Q: What does r2SCAN give for Ga5Rh2Sr (Immm)?
A: The magnetization M is 0.00 μ_B/atom.

Q: What does the Bethe-Salpeter equation for an X-ray absorption spectrum (on r2SCAN's bands) give for AlSr3O4F (I4/mcm)?
A: The σ_abs at the first F K-edge XAS peak (BSE) is 2.25 Mb.

Task: estimate the phonons alone in r2SCAN, at 300 K result for Zr3SiC (Cmcm).
Answer: electron MFP at 300 K (r²SCAN, incl. SOC correction if any) 4.9 nm and ρph(300 K) 31.81 uOhm cm

Q: What does r2SCAN give for V2FeAg3O8 (C2/c)?
A: The E_form is -1.66 eV atom⁻¹.

Q: What does r2SCAN give for TiCu4Te4 (I-42m)?
A: The mass per unit volume is 6.31 g/cm^3, the formation energy ΔEcp relative to the most competing phases is 0 meV atom⁻¹ and the atomization energy per atom is 3.61 eV atom⁻¹.

Q: What does r2SCAN give for Fe2CoB2 (Cmmm)?
A: The mean atomic volume is 8.9 A^3/atom.

Q: What does r2SCAN give for NdRb2As5O15 (Cc)?
A: The shear modulus G is 20 GPa and the Young's modulus of elasticity is 53 GPa.

Q: What does r2SCAN give for In3Ag (R-3m)?
A: The mean atomic volume is 23.6 A^3/atom.

Q: What does r2SCAN+U give for Ba2MgTiO5 (Ima2)?
A: The static k value is 17.5.

Task: estimate the r2SCAN, harmonic result for NaCl-type scandium monoselenide.
Answer: lowest zone-center optical phonon frequency from r2SCAN (imaginary modes shown as negative) 237 cm⁻¹, highest optical phonon frequency at the Gamma point calculated with r2SCAN without LO/TO splitting 237 cm⁻¹, r2SCAN frequency of the softest cell-doubling mode (imaginary shown as negative) 38 cm⁻¹, r²SCAN minimum phonon frequency (negative if imaginary, otherwise set to 0) 0 cm⁻¹, highest r2SCAN phonon frequency 239 cm⁻¹ and centre of gravity of the r²SCAN vibrational density of states 154 cm⁻¹

Q: What does r2SCAN+U give for perovskite calcium manganese oxide(121) surface (Pnma)?
A: The E_vac − E_VBM is 6.64 eV.

Task: estimate the r2SCAN result for Y2Ge (P-62m).
Answer: magnetization M 0.66 μ_B/atom

Q: What does r2SCAN give for SnTl2O3 (Pnma)?
A: The shear modulus G is 24 GPa and the Young's modulus of elasticity is 61 GPa.

Q: What does r2SCAN+rVV10 give for Cd4Pt2Sr (P42/mnm)?
A: The mass per unit volume is 10.22 g/cm^3, the formation energy ΔEcp relative to the most competing phases is -35 meV atom⁻¹, the atomization energy per atom is 3.30 eV atom⁻¹ and the N(EF) is 0.30 per eV per atom.

Task: estimate the r2SCAN result for Dy2BC(60-1) surface (C2/m).
Answer: workfunction 3.05 eV

Task: estimate the PBEsol result for RhCo5 (Cm).
Answer: mean atomic volume 11.0 A^3/atom

Task: estimate the HSE06 result for Ag2RaGeS4 (I222).
Answer: calculated band-gap energy 1.71 eV

Q: What does r2SCAN give for Au4Ta (I4/mmm)?
A: The calculated band-gap energy is 0.00 eV.

Task: estimate the PBEsol result for ordered SiTe0.5Se0.5 (Pm) (wavelength: 633, thickness: 10).
Answer: minimum ħω_p over polarizations 1.66 eV, median-to-maximum ratio of the plasma frequencies along the three principal axes 0.80, reflectance (633 nm) 78 %, plasmonic quality factor −ε1/ε2 at 633 nm 0.80, lightness L* 89 and colour coordinate a* -1

Q: What does r2SCAN+rVV10 give for Tl2CdSiTe4 (I-42m)?
A: The shear modulus G is 13 GPa and the Young's modulus of elasticity is 34 GPa.

Task: estimate the Boltzmann equation in r2SCAN result for ZnBe2S3 (Fdd2).
Answer: off-diagonal share of the lattice thermal conductivity at 300 K from r2SCAN Boltzmann transport 1.51 %, average relative linewidth ⟨Γ/ω⟩ at 300 K from the r2SCAN phonon Boltzmann equation 0.58 %, BTE-calculated mean phonon thermal conductivity κph at 300 K using the r²SCAN functional 19.76 W/(m K) and r2SCAN orientationally averaged lattice thermal conductivity κ_lat for 20 nm grains at 300 K 2.8 W/(m K)

Task: estimate the r2SCAN+rVV10 result for Ba2OTe (P4/nmm).
Answer: E_form -2.52 eV atom⁻¹

Task: estimate the r2SCAN+rVV10 result for Ga2Co3Ta (P-3m1).
Answer: Drude plasma frequency for E ∥ a 2.02 eV, b-axis plasma frequency 2.02 eV, plasma frequency along the c axis 2.32 eV and maximum plasma frequency over all directions 2.32 eV

Q: What does r2SCANh give for SnSrGeO5 (C2/c)?
A: The magnetization M is 0.00 μ_B/atom.